Relaxed structures from a DFT study of these cases:
- N on O's site with added H near the interface of amorphous HfO2 on amorphous InGa3Zn2O8
- N on O's site near the interface of amorphous HfO2 on amorphous InGa3Zn2O8

They can include metastable forms and reference structures, such as a clean host or a free molecule. Learned potentials proposed many of the starting structures, and made any amorphous part.

A periodic cell (Ga30HHf40In10NO159Zn20, charge +5, net moment 1 μB), relaxed in HSE06:
261
Lattice="11 0 0 0 11 0 0 0 25.96" pbc="T T T"
Ga 0.892 4.941 0.184
O 0.62 1.427 0.458
Ga 1.846 9.394 0.571
O 4.427 10.984 0.642
O 4.549 5.777 0.755
O 0.614 8.06 0.807
Zn 4.848 1.895 0.942
O 3.487 8.502 0.921
In 9.709 2.474 1.046
O 10.288 5.888 0.956
O 7.751 9.985 1.326
O 1.847 5.625 1.664
O 7.25 5.896 1.704
Zn 7.321 0.864 1.754
Zn 7.161 7.992 1.761
In 9.815 9.874 1.879
Zn 5.745 4.617 2.035
O 1.018 10.385 1.957
O 3.2 2.003 2.072
Ga 4.591 9.81 2.094
Ga 1.423 1.346 2.164
O 6.224 2.663 2.172
Zn 2.697 3.879 2.286
Ga 0.49 6.859 2.296
In 3.479 6.849 2.424
O 9.153 7.877 2.361
O 9.395 0.905 2.474
O 0.814 3.162 2.541
O 8.921 3.701 2.544
Ga 8.95 5.571 2.521
O 5.311 8.125 2.823
O 5.836 0.096 3.017
O 1.703 7.916 3.218
O 4.143 4.823 3.282
O 3.402 10.251 3.439
Zn 4.137 1.115 3.626
Zn 7.534 2.924 3.65
O 10.602 5.822 3.562
Ga 1.602 9.748 3.704
Ga 0.304 4.176 3.998
O 1.174 0.788 4.052
O 8.168 6.087 4.244
O 10.227 9.723 4.185
In 10.073 0.893 4.494
In 9.021 7.97 4.49
Ga 6.747 10.672 4.527
O 3.641 6.953 4.695
Ga 5.498 7.878 4.68
O 7.105 8.912 4.76
O 7.997 1.048 4.932
Ga 3.57 5.077 5.031
O 3.686 2.15 5.138
O 10.297 3.022 5.054
O 1.756 4.702 5.076
O 6.665 3.619 5.201
Ga 7.283 5.275 5.577
O 1.684 9.425 5.575
O 5.907 6.448 5.76
In 1.96 1.345 5.917
Ga 2.773 8.037 5.901
O 5.868 0.244 6.048
Zn 5.059 2.94 6.169
O 4.541 8.735 6.291
Zn 10.901 9.418 6.328
O 9.735 7.876 6.469
O 10.84 0.429 6.562
Ga 7.441 1.213 6.733
Ga 10.41 3.326 6.848
O 3.908 4.56 6.82
Zn 1.602 5.204 6.995
Ga 4.696 10.379 7.139
O 1.146 2.752 7.244
O 3.034 0.179 7.344
O 8.116 5.284 7.255
O 2.062 7.119 7.314
Zn 5.488 7.288 7.404
O 10.735 5.025 7.467
O 6.252 2.318 7.605
O 9.036 2.345 7.638
Ga 9.557 6.447 7.576
O 8.292 10.785 7.66
Ga 9.923 0.557 8.19
O 7.078 7.715 8.488
In 7.541 3.746 8.553
Ga 7.438 9.481 8.639
O 0.22 9.848 8.637
Ga 4.099 4.631 8.739
O 5.715 10.299 8.727
Ga 2.034 10.371 8.672
Zn 1.874 2.474 8.921
O 4.455 6.721 8.911
Ga 2.661 7.268 9.079
O 3.788 2.793 9.209
O 3.292 9.139 9.17
Zn 5.435 1.612 9.308
O 9.909 7.071 9.341
O 5.835 4.624 9.363
O 2.416 5.346 9.416
O 1.918 0.668 9.943
O 9.946 1.015 10.012
Ga 10.665 8.667 9.99
O 7.153 2.302 10.102
In 6.271 6.554 10.067
O 8.701 9.471 10.083
O 8.087 5.163 10.431
O 1.343 7.726 10.376
Ga 4.53 9.848 10.411
O 1.343 3.112 10.677
Ga 9.636 6.005 10.792
O 4.731 0.607 10.852
Ga 8.381 1.27 10.954
Zn 0.504 0.181 11.092
O 5.981 8.81 11.114
Ga 1.926 4.894 11.15
In 3.244 1.996 11.268
Zn 7.25 3.772 11.536
O 10.989 5.129 11.632
Ga 7.647 9.411 11.561
O 3.47 4.032 11.796
O 0.089 9.341 11.839
In 10.752 2.879 11.909
O 5.459 6.324 11.946
O 3.478 9.081 12.015
O 7.527 0.133 12.183
O 8.762 2.63 12.158
Ga 1.745 8.184 12.171
N 9.282 7.276 12.342
O 8.173 7.953 12.625
Ga 4.781 4.83 12.686
O 2.037 6.324 12.746
Zn 5.129 8.032 12.746
O 10.992 0.977 12.755
O 2.69 1.035 12.983
O 6.178 3.664 13.087
H 8.968 3.714 13.322
O 9.961 7.076 13.434
O 1.01 3.488 13.499
Zn 10.252 10.297 13.473
Zn 3.199 10.243 13.559
Hf 0.355 5.318 13.844
O 9.369 4.41 13.881
O 1.94 8.508 14.134
Hf 7.02 0.872 14.167
Hf 1.377 1.576 14.418
O 4.407 5.2 14.492
O 8.645 10.727 14.569
O 4.914 8.002 14.654
Hf 3.158 6.903 14.767
O 5.337 1.905 14.973
Zn 8.585 6.556 14.982
Hf 5.8 3.888 15.2
O 5.985 10.509 15.163
O 0.291 10.793 15.165
O 10.592 2.232 15.346
O 1.692 5.621 15.318
O 7.979 2.18 15.361
O 2.897 10.802 15.383
O 7.365 5.095 15.632
O 2.473 2.547 15.727
O 10.233 5.678 15.667
Hf 9.294 3.791 15.96
Hf 9.575 0.728 16.081
O 7.998 7.961 16.067
Hf 1.42 9.415 16.238
Hf 6.135 8.743 16.342
Hf 4.536 0.62 16.39
O 2.657 7.666 16.585
O 10.938 8.011 16.75
O 5.465 3.943 17.149
Hf 0.731 6.144 17.114
O 0.121 3.932 17.156
O 4.691 9.734 17.402
Hf 1.971 3.071 17.515
O 5.476 7.16 17.462
O 10.06 10.339 17.5
O 6.023 1.114 17.694
O 8.507 4.276 17.723
O 9.486 1.851 17.826
Hf 9.077 8.482 17.803
Hf 6.854 5.565 17.878
O 7.345 9.62 17.91
O 2.14 10.06 17.909
O 3.576 1.781 17.971
O 2.299 5 18.037
Hf 3.65 8.086 18.445
O 1.05 1.62 18.572
O 8.223 6.826 18.678
Hf 5.364 2.782 18.896
O 10.785 5.738 18.905
Hf 10.095 3.628 18.978
O 1.693 7.561 19.046
Hf 10.268 0.465 19.194
Hf 6.625 0.031 19.366
Hf 2.766 0.408 19.43
O 6.173 4.707 19.514
O 10.123 8.39 19.564
O 3.895 6.479 19.689
O 7.047 2.094 19.843
O 4.753 0.95 20.047
Hf 1.83 5.679 19.984
O 3.555 9.462 20.002
O 8.545 10.794 20.098
O 0.885 3.846 20.206
O 0.872 10.718 20.219
O 8.901 4.519 20.283
O 4.221 3.452 20.445
O 9.993 2.074 20.455
Hf 9.476 6.488 20.476
Hf 0.876 8.741 20.604
O 6.277 9.819 20.995
O 2.42 1.593 21.13
Hf 4.772 5.347 21.23
O 0.427 6.752 21.309
O 8.107 7.703 21.331
Hf 7.619 3.331 21.355
Hf 0.639 2.322 21.587
O 2.708 5.62 21.78
Hf 4.468 9.071 21.882
Hf 8.217 9.645 21.851
O 6.652 4.947 22.044
O 5.353 7.213 22.032
O 10.352 9.45 21.984
Hf 4.253 2.037 22.05
O 2.365 8.445 22.058
O 6.26 2.19 22.515
O 9.155 5.714 22.455
O 4.258 10.988 22.532
O 4.269 4.004 22.915
O 8.736 2.871 22.956
Hf 7.291 6.717 22.973
Hf 1.714 6.814 23.121
O 0.54 3.523 23.152
O 0.496 0.987 23.265
O 7.303 8.739 23.506
O 8.769 10.793 23.506
Hf 10.75 10.196 23.796
Hf 9.695 4.437 23.908
O 3.216 1.761 24.046
O 0.442 8.26 24
O 4.303 8.947 24.022
Hf 7.147 2.228 24.419
O 3.167 6.386 24.428
O 0.364 5.841 24.508
O 5.845 5.992 24.497
O 6.132 0.346 24.646
Hf 3.978 10.889 24.567
Hf 1.32 2.229 24.725
O 8.569 6.549 24.713
Hf 4.194 4.522 24.8
O 1.954 10.39 25.008
O 8.117 3.918 25.125
Hf 7.562 10.01 25.164
O 5.485 3.05 25.402
Hf 10.249 7.412 25.404
Hf 4.7 7.5 25.38
O 9.673 9.448 25.52
O 10.736 3.554 25.553
O 2.389 3.864 25.569
Zn 7.281 5.503 25.807
O 8.225 1.284 25.904
O 6.36 8.421 25.945

A periodic cell (Ga30HHf40In10NO159Zn20, charge +5, net moment 1 μB), relaxed in HSE06:
261
Lattice="11 0 0 0 11 0 0 0 25.96" pbc="T T T"
Ga 0.891 4.95 0.179
O 0.61 1.42 0.445
Ga 1.842 9.387 0.564
O 4.41 10.964 0.639
O 4.546 5.77 0.754
O 0.62 8.042 0.811
Zn 4.844 1.875 0.942
O 3.477 8.487 0.921
In 9.712 2.46 1.044
O 10.285 5.884 0.953
O 7.738 9.977 1.345
O 1.841 5.608 1.668
O 7.232 5.874 1.713
Zn 7.315 0.856 1.768
Zn 7.142 7.975 1.772
In 9.8 9.855 1.885
O 1.006 10.373 1.943
Zn 5.735 4.589 2.04
O 3.185 1.973 2.059
Ga 4.564 9.786 2.095
Ga 1.407 1.321 2.16
O 6.225 2.633 2.171
Zn 2.68 3.849 2.262
Ga 0.487 6.835 2.3
In 3.473 6.822 2.425
O 9.125 7.838 2.352
O 9.384 0.896 2.48
O 8.924 3.694 2.529
Ga 8.943 5.565 2.519
O 0.808 3.136 2.551
O 5.291 8.098 2.829
O 5.807 0.065 3.012
O 1.692 7.89 3.23
O 4.119 4.773 3.276
O 3.367 10.216 3.436
Zn 4.107 1.073 3.614
Zn 7.559 2.902 3.636
O 10.601 5.795 3.564
Ga 1.553 9.722 3.703
Ga 0.285 4.141 4.011
O 1.152 0.753 4.054
O 10.242 9.673 4.128
O 8.174 6.051 4.257
In 10.055 0.832 4.503
In 9.023 7.94 4.487
Ga 6.723 10.625 4.511
O 3.624 6.892 4.688
Ga 5.491 7.835 4.681
O 7.099 8.87 4.745
O 7.98 0.979 4.939
O 10.261 2.974 5.04
Ga 3.532 5.016 5.025
O 3.662 2.096 5.131
O 1.721 4.657 5.127
O 6.68 3.568 5.183
Ga 7.27 5.23 5.572
O 1.663 9.396 5.578
O 5.904 6.409 5.752
In 1.957 1.265 5.919
Ga 2.744 7.992 5.866
O 5.832 0.182 6.034
Zn 5.071 2.88 6.114
O 4.52 8.666 6.287
Zn 10.923 9.326 6.425
O 9.709 7.821 6.475
O 10.796 0.34 6.562
Ga 7.402 1.129 6.732
Ga 10.384 3.248 6.834
O 3.976 4.489 6.776
Zn 1.55 5.171 7.048
Ga 4.682 10.306 7.137
O 1.106 2.651 7.239
O 8.069 5.227 7.269
O 2.014 7.107 7.293
O 3.022 0.108 7.36
Zn 5.425 7.193 7.404
O 10.676 4.946 7.461
O 6.221 2.256 7.59
O 9.006 2.264 7.625
Ga 9.518 6.38 7.566
O 8.246 10.69 7.655
Ga 9.861 0.495 8.166
O 7.015 7.608 8.5
In 7.529 3.67 8.554
Ga 7.413 9.373 8.64
O 0.236 9.727 8.617
Ga 4.071 4.535 8.677
O 5.704 10.216 8.717
Ga 2.034 10.266 8.68
Zn 1.769 2.308 8.931
O 4.376 6.57 8.897
Ga 2.618 7.199 9.059
O 3.69 2.728 9.215
O 2.272 5.194 9.186
O 3.303 9.046 9.17
Zn 5.389 1.565 9.273
O 9.917 6.987 9.326
O 5.801 4.516 9.374
O 1.925 0.556 9.959
O 9.861 0.849 9.993
Ga 10.669 8.591 10.002
O 7.143 2.191 10.062
In 6.205 6.452 10.073
O 8.69 9.319 10.078
O 1.358 7.64 10.4
Ga 4.529 9.797 10.404
O 8.107 5.005 10.475
O 1.016 2.896 10.664
O 4.715 0.565 10.81
Ga 1.705 4.608 10.832
Ga 9.638 5.913 10.762
Ga 8.304 1.097 10.937
Zn 0.437 0.239 11.076
O 5.951 8.704 11.07
In 3.203 1.924 11.251
Zn 7.181 3.59 11.533
O 0.08 5.168 11.603
Ga 7.627 9.242 11.552
O 3.256 4.032 11.679
O 0.119 9.319 11.837
O 5.276 6.302 11.887
O 3.476 9.11 12.031
In 10.524 2.881 12.221
Ga 1.768 8.227 12.176
O 7.473 10.938 12.166
O 8.53 2.3 12.321
N 9.278 7.176 12.312
Ga 4.563 4.822 12.618
O 8.117 7.762 12.598
Zn 5.09 8.001 12.735
O 0.071 0.967 12.802
O 2.792 1.061 13.028
O 5.977 3.67 12.964
O 2.086 6.52 12.973
O 9.973 7.028 13.401
O 1.091 3.509 13.518
H 8.706 4.561 13.495
Zn 10.335 10.286 13.493
Zn 3.232 10.257 13.624
O 9.595 4.252 13.691
Hf 0.525 5.37 13.831
Hf 7.147 0.899 14.101
O 1.988 8.678 14.249
O 4.387 5.252 14.448
Hf 1.483 1.594 14.466
O 8.721 10.721 14.559
O 4.942 8.057 14.652
Hf 3.174 6.975 14.801
O 5.464 1.971 14.95
Zn 8.667 6.661 15.003
Hf 5.832 3.967 15.098
O 7.553 5.001 15.207
O 6.049 10.569 15.156
O 0.328 10.829 15.198
O 8.099 2.147 15.366
O 10.688 2.268 15.369
O 1.77 5.627 15.387
O 2.91 10.954 15.44
O 10.297 5.702 15.587
O 2.55 2.661 15.725
Hf 9.341 3.82 15.902
Hf 9.626 0.773 16.078
O 7.986 7.946 16.138
Hf 6.144 8.813 16.343
Hf 1.436 9.459 16.259
Hf 4.628 0.703 16.357
O 2.641 7.704 16.636
O 10.926 8.058 16.755
O 5.615 4.043 17.089
Hf 0.745 6.191 17.113
O 0.135 4.004 17.158
O 4.707 9.804 17.382
Hf 1.99 3.133 17.508
O 5.474 7.218 17.468
O 10.061 10.397 17.532
O 8.504 4.41 17.605
O 6.063 1.183 17.709
O 9.512 1.93 17.824
Hf 9.087 8.543 17.843
Hf 6.84 5.663 17.948
O 7.353 9.679 17.924
O 2.177 10.073 17.95
O 3.619 1.868 17.967
O 2.309 5.051 18.069
Hf 3.641 8.16 18.466
O 1.087 1.655 18.553
O 8.217 6.907 18.739
Hf 5.39 2.853 18.871
O 10.78 5.803 18.903
Hf 10.079 3.705 18.954
O 1.689 7.623 19.08
Hf 10.278 0.54 19.205
Hf 6.644 0.093 19.386
Hf 2.787 0.468 19.415
O 6.127 4.818 19.517
O 10.126 8.443 19.595
O 3.887 6.549 19.719
O 7.057 2.177 19.847
O 4.778 1.002 20.044
Hf 1.827 5.739 19.995
O 3.581 9.524 20.023
O 8.559 10.858 20.124
O 0.859 3.905 20.2
O 8.837 4.582 20.212
O 0.877 10.784 20.228
O 4.256 3.489 20.443
O 9.987 2.154 20.454
Hf 9.482 6.527 20.487
Hf 0.878 8.804 20.628
O 6.298 9.859 21.007
O 2.435 1.653 21.122
Hf 4.763 5.383 21.246
O 0.426 6.799 21.328
Hf 7.66 3.364 21.389
O 8.134 7.736 21.37
Hf 0.649 2.373 21.583
O 2.701 5.641 21.79
Hf 4.481 9.101 21.886
Hf 8.228 9.683 21.874
Hf 4.273 2.066 22.043
O 6.649 4.963 22.047
O 5.371 7.241 22.045
O 10.365 9.499 22.006
O 2.373 8.477 22.069
O 9.145 5.678 22.431
O 4.267 0.015 22.532
O 6.283 2.212 22.519
O 4.27 4.021 22.919
O 8.757 2.873 22.984
Hf 7.294 6.729 22.978
Hf 1.714 6.843 23.128
O 0.551 3.551 23.157
O 0.5 1.011 23.256
O 7.319 8.754 23.527
O 8.772 10.818 23.535
Hf 10.76 10.226 23.824
Hf 9.69 4.458 23.934
O 0.431 8.278 24.011
O 4.308 8.962 24.026
O 3.216 1.776 24.052
Hf 7.151 2.227 24.432
O 3.167 6.395 24.431
O 0.364 5.858 24.511
O 5.847 5.998 24.5
Hf 3.973 10.904 24.566
O 6.124 0.353 24.655
Hf 1.32 2.243 24.721
O 8.585 6.516 24.701
Hf 4.195 4.526 24.811
O 1.941 10.389 25
O 8.115 3.912 25.147
Hf 7.558 10.022 25.184
O 5.482 3.051 25.411
Hf 10.244 7.422 25.415
Hf 4.698 7.507 25.379
O 9.669 9.453 25.543
O 10.739 3.558 25.557
O 2.39 3.871 25.579
Zn 7.271 5.499 25.813
O 8.222 1.269 25.912
O 6.362 8.416 25.953

A periodic cell (Ga30HHf40In10NO159Zn20, charge +4), relaxed in HSE06:
261
Lattice="11 0 0 0 11 0 0 0 25.96" pbc="T T T"
Ga 0.894 4.925 0.173
O 0.627 1.425 0.462
Ga 1.845 9.386 0.571
O 4.415 10.971 0.65
O 4.545 5.765 0.757
O 0.614 8.046 0.797
O 10.289 5.876 0.946
O 3.486 8.488 0.922
Zn 4.843 1.88 0.956
In 9.714 2.467 1.056
O 7.737 9.982 1.319
O 1.847 5.605 1.656
O 7.236 5.879 1.703
Zn 7.316 0.857 1.758
Zn 7.145 7.984 1.772
In 9.8 9.863 1.872
O 1.012 10.377 1.947
Zn 5.735 4.602 2.039
O 3.195 1.99 2.09
Ga 4.563 9.801 2.112
Ga 1.418 1.328 2.174
O 6.229 2.648 2.17
Zn 2.686 3.865 2.299
Ga 0.488 6.834 2.283
O 9.125 7.849 2.349
In 3.473 6.84 2.431
O 9.377 0.903 2.482
O 8.918 3.704 2.544
Ga 8.937 5.578 2.525
O 0.808 3.148 2.552
O 5.3 8.117 2.835
O 5.81 0.083 3.034
O 1.691 7.894 3.208
O 4.127 4.817 3.292
O 3.356 10.224 3.448
O 10.596 5.809 3.557
Zn 4.101 1.08 3.653
Zn 7.538 2.923 3.654
Ga 1.531 9.72 3.716
Ga 0.287 4.16 4.009
O 1.155 0.772 4.063
O 10.257 9.7 4.097
O 8.162 6.093 4.25
In 10.059 0.85 4.511
In 9.044 7.969 4.491
Ga 6.728 10.667 4.545
O 3.633 6.952 4.71
Ga 5.501 7.878 4.695
O 7.113 8.909 4.749
O 7.986 1.03 4.953
Ga 3.55 5.08 5.043
O 10.282 2.998 5.055
O 1.737 4.703 5.091
O 3.664 2.109 5.17
O 6.639 3.635 5.177
Ga 7.275 5.279 5.583
O 1.64 9.393 5.588
O 5.909 6.462 5.784
In 1.936 1.294 5.942
Ga 2.773 8.041 5.92
O 5.855 0.227 6.072
Zn 5.045 2.937 6.165
O 4.536 8.736 6.305
O 9.743 7.849 6.465
Zn 10.934 9.355 6.512
O 10.805 0.37 6.583
Ga 7.433 1.201 6.76
O 3.904 4.557 6.819
Ga 10.394 3.309 6.851
Zn 1.575 5.235 7.007
Ga 4.674 10.377 7.169
O 1.114 2.704 7.251
O 8.096 5.285 7.263
O 2.046 7.139 7.339
O 2.987 0.12 7.367
Zn 5.481 7.293 7.433
O 10.716 5.011 7.455
O 6.238 2.325 7.596
O 9.015 2.331 7.631
Ga 9.542 6.442 7.612
O 8.264 10.774 7.704
Ga 9.902 0.536 8.224
O 7.045 7.743 8.539
In 7.529 3.741 8.564
Ga 4.084 4.63 8.744
Ga 7.401 9.508 8.732
O 0.175 9.815 8.716
Ga 1.995 10.331 8.731
O 5.678 10.337 8.764
Zn 1.87 2.47 8.923
O 4.431 6.706 8.92
Ga 2.629 7.267 9.121
O 3.779 2.788 9.207
O 3.281 9.125 9.22
Zn 5.411 1.592 9.313
O 9.869 7.071 9.343
O 5.811 4.606 9.391
O 2.391 5.337 9.407
O 1.931 0.678 9.945
O 9.935 1.066 10.022
O 7.136 2.243 10.08
In 6.25 6.545 10.097
Ga 10.571 8.64 10.174
O 8.663 9.548 10.165
O 8.064 5.11 10.385
O 1.31 7.73 10.426
Ga 4.505 9.858 10.47
O 1.333 3.098 10.681
Ga 9.559 6.023 10.836
O 4.712 0.62 10.905
Ga 8.364 1.25 10.989
Zn 0.509 0.268 11.106
Ga 1.908 4.899 11.149
O 5.97 8.83 11.139
In 3.225 1.999 11.29
Zn 7.156 3.744 11.476
O 10.995 5.141 11.575
Ga 7.641 9.38 11.675
In 10.664 2.976 11.829
O 3.436 4.024 11.815
O 5.388 6.328 11.947
O 0.218 9.485 11.902
O 8.696 2.67 12.149
N 9.449 7.441 12.12
O 3.479 9.107 12.055
O 7.507 0.139 12.243
Ga 1.743 8.207 12.212
O 8.175 7.856 12.577
O 10.889 1.08 12.732
Ga 4.732 4.835 12.722
O 2.081 6.332 12.724
Zn 5.129 8.041 12.767
O 2.607 1.044 13.016
O 6.124 3.65 13.047
H 8.885 3.907 13.234
O 10.169 7.235 13.297
O 0.922 3.596 13.462
Zn 10.305 10.346 13.495
Zn 3.183 10.281 13.578
O 9.3 4.603 13.779
Hf 0.332 5.496 13.782
Hf 7.008 0.933 14.177
O 1.957 8.473 14.174
Hf 1.242 1.773 14.307
O 4.45 5.191 14.53
O 8.68 10.862 14.629
Zn 8.607 6.691 14.717
O 4.979 8.007 14.679
Hf 3.221 6.897 14.799
O 5.264 1.886 14.944
O 7.783 2.473 15.233
Hf 5.931 3.843 15.181
O 6.057 10.538 15.222
O 0.395 10.887 15.17
O 10.443 2.295 15.288
O 1.701 5.645 15.284
O 3.112 10.552 15.453
O 7.387 5.208 15.627
O 10.23 5.752 15.623
O 2.412 2.417 15.739
Hf 9.251 3.92 15.866
O 8.055 7.985 16.002
Hf 9.674 0.708 16.144
Hf 1.489 9.428 16.232
Hf 6.206 8.765 16.349
Hf 4.557 0.623 16.397
O 2.727 7.657 16.614
O 0.008 7.997 16.73
O 0.118 3.921 17.113
O 5.522 3.942 17.122
Hf 0.752 6.116 17.072
Hf 1.968 3.037 17.515
O 5.526 7.182 17.474
O 10.233 10.306 17.499
O 4.856 9.765 17.573
O 6.078 1.153 17.672
O 8.517 4.245 17.685
Hf 9.162 8.446 17.748
Hf 6.874 5.577 17.831
O 9.466 1.771 17.87
O 7.488 9.651 17.862
O 2.243 10.039 17.916
O 3.603 1.798 17.975
O 2.312 4.975 18.014
Hf 3.699 8.106 18.452
O 1.051 1.598 18.564
O 8.275 6.82 18.632
Hf 5.403 2.792 18.874
Hf 10.093 3.594 18.932
O 10.806 5.727 18.88
O 1.724 7.562 19.055
Hf 10.265 0.407 19.241
Hf 6.616 10.998 19.309
Hf 2.795 0.397 19.431
O 6.186 4.718 19.484
O 10.153 8.395 19.551
O 3.915 6.469 19.674
O 7.056 2.077 19.849
O 4.77 0.928 20.031
Hf 1.845 5.67 19.952
O 3.524 9.449 20.053
O 8.527 10.782 20.104
O 0.895 3.831 20.172
O 8.917 4.498 20.25
O 0.905 10.706 20.227
O 4.255 3.435 20.439
Hf 9.496 6.473 20.444
O 10.012 2.055 20.456
Hf 0.922 8.725 20.595
O 6.271 9.78 20.959
O 2.441 1.593 21.129
Hf 4.787 5.332 21.203
Hf 7.646 3.311 21.347
O 0.438 6.739 21.293
O 8.122 7.68 21.315
Hf 0.66 2.329 21.572
O 2.715 5.601 21.756
Hf 8.207 9.623 21.832
Hf 4.482 9.057 21.891
Hf 4.276 2.024 22.041
O 6.663 4.925 22.026
O 5.362 7.192 22.026
O 10.35 9.453 21.962
O 2.372 8.423 22.087
O 9.163 5.684 22.43
O 6.279 2.177 22.518
O 4.281 10.977 22.537
O 4.277 3.987 22.908
O 8.751 2.851 22.958
Hf 7.296 6.693 22.953
O 0.551 3.518 23.145
Hf 1.715 6.785 23.106
O 0.495 0.976 23.256
O 7.289 8.719 23.49
O 8.758 10.769 23.497
Hf 10.74 10.183 23.775
Hf 9.695 4.428 23.901
O 3.218 1.746 24.044
O 0.429 8.243 23.981
O 4.311 8.937 24.032
Hf 7.154 2.217 24.423
O 3.171 6.368 24.418
O 0.365 5.827 24.503
O 5.846 5.973 24.491
Hf 3.979 10.88 24.571
O 6.133 0.332 24.659
Hf 1.32 2.211 24.718
O 8.576 6.528 24.692
Hf 4.198 4.503 24.79
O 1.957 10.379 25.005
O 8.109 3.916 25.112
Hf 7.557 9.987 25.155
O 5.482 3.032 25.407
Hf 10.249 7.401 25.395
Hf 4.7 7.48 25.38
O 10.732 3.539 25.547
O 9.666 9.433 25.513
O 2.388 3.85 25.557
Zn 7.282 5.501 25.804
O 8.235 1.281 25.903
O 6.37 8.391 25.94
